Hf2CsN3 (space group P-3m1); DFT (r2SCAN); average volume per atom: 15.2 Å³/atom